Relaxed structures from a DFT study of the recoil ejection of GaCl from the surface of initially bare amorphous InGaZnO4, then modified (added HCl: 7.7 per nm²); 1 Ga-Cl and 1 Cl-Zn bonds to the surface and whose Ga lies 4.11 Å below the highest atom

They can include metastable forms, forms that only their symmetry keeps from distorting, and reference structures, such as a clean host or a free molecule. Many lattices were held, and may come from another functional. Learned potentials proposed many of the starting structures, and made any amorphous part.

A slab (9 Cl, 12 Ga, 15 H, 12 In, 51 O and 12 Zn atoms), relaxed in r2SCAN with the first 49 atoms held:
111
Lattice="10.829 0 0 0.3179 10.7511 0 0 0 27.9" pbc="T T F"
H 6.159 1.301 2.038
H 9.985 6.903 2
O 6.706 1.677 2.732
H 1.831 8.44 2.737
O 10.09 6.826 2.95
O 8.868 9.608 3.05
H 6.772 5.285 3.134
O 2.513 8.651 3.381
H 3.297 10.146 3.561
Zn 3.717 7.121 3.902
Zn 6.086 3.032 4.03
O 6.423 4.947 3.963
O 2.601 5.678 4.016
In 7.698 0.346 4.124
Zn 0.766 6.134 4.088
Ga 9.493 8.29 4.071
O 3.888 10.652 4.162
O 5.386 7.717 4.442
O 4.489 2.702 5.114
O 0.259 7.92 5.051
O 1.716 3.176 5.243
Zn 1.709 9.127 5.236
Ga 4.83 9.322 5.173
O 7.258 2.042 5.269
In 2.622 1.39 5.402
H 9.552 5.044 5.396
O 10.501 5.272 5.447
O 6.345 10.305 5.376
O 8.415 7.617 5.45
In 3.377 4.463 5.578
In 6.727 6.307 5.645
O 9.246 10.389 5.787
O 0.994 0.127 5.881
O 3.435 8.629 6.243
In 5.629 1.426 6.6
O 8.09 4.944 6.619
O 4.987 5.459 6.582
Ga 10.218 0.599 6.681
O 9.913 2.411 6.734
Zn 8.079 2.971 6.749
In 10.23 7.105 6.838
In 7.68 9.351 6.783
In 0.573 3.853 6.89
O 3.678 0.929 7.12
O 2.184 5.177 7.183
Zn 4.381 7.154 7.381
O 6.287 7.765 7.385
O 6.467 2.804 7.964
Zn 2.419 8.977 7.968
O 0.556 8.511 7.913
O 6.698 0.139 8.025
O 10.387 5.524 8.181
Zn 5.717 4.582 8.25
O 1.364 2.263 8.439
Ga 8.676 4.955 8.449
O 8.741 8.26 8.372
O 9.751 0.315 8.505
Ga 2.762 1.107 8.743
O 3.272 7.34 8.906
Ga 10.19 9.319 9.053
O 7.146 5.715 9.196
Ga 7.108 7.605 9.204
In 7.684 1.44 9.257
O 8.913 3.348 9.341
In 2.474 5.412 9.289
O 2.801 10.163 9.364
O 4.328 4.384 9.595
In 10.776 2.492 9.998
O 5.767 8.556 10.097
O 3.958 1.588 10.156
Zn 3.81 8.716 10.259
O 1.057 4.323 10.361
H 7.305 5.074 10.674
H 3.95 0.841 10.779
Ga 4.916 3.093 10.766
O 9.051 1.376 10.927
O 6.594 2.389 10.86
O 10.071 9.11 10.904
H 9.182 8.567 11.015
O 7.968 7.757 11.108
O 7.589 4.808 11.6
Cl 1.294 1.089 11.685
Ga 8.247 2.998 11.68
Cl 2.268 6.717 11.662
H 10.378 7.243 11.809
Ga 6.374 8.667 11.843
Ga 0.437 4.989 11.959
Zn 9.946 10.679 12.07
O 10.071 3.479 12.187
O 10.039 6.402 12.166
H 4.066 4.589 12.365
Ga 8.1 6.381 12.409
Cl 4.281 9.593 12.409
O 4.382 3.673 12.47
O 6.345 7.114 12.901
Cl 7.589 10.194 12.989
H 7.051 1.897 13.459
O 7.779 2.533 13.45
O 1.188 4.407 13.56
H 5.759 6.887 13.641
O 10.229 0.535 13.812
In 0.364 2.438 13.757
H 1.909 4.879 14.025
H 9.558 0.496 14.508
Zn 4.213 3.503 14.45
Cl 8.376 5.81 14.667
Cl 2.604 1.897 14.904
Cl 3.788 5.65 14.86
Zn 7.93 3.594 15.044
Cl 5.932 2.971 15.94
Cl 9.922 2.923 15.954
